{"compound": "cubic Sr2MnTiO6", "space_group": "Fm-3m, #225", "method": "r²SCAN+U", "magnetisation [T]": 0.00}